Computed values

Crystal & Method & Valence band offset (CrN relative to SrZrO$_{3}$) [eV] & Conduction band offset (CrN relative to SrZrO$_{3}$) [eV] \\
\hline
Fm-3m CrN(100) on Pm-3m SrZrO3(100) & r²SCAN+rVV10 with HSE06 band edges & 2.46 & -0.775 \\